DFT results

With r²SCAN, we obtain for indium monoantimonide (P-6m2, no. 187) (at the lattice parameters of InBi) an average distance from the Sb site to its 12 nearest neighbors of 3.481 Å.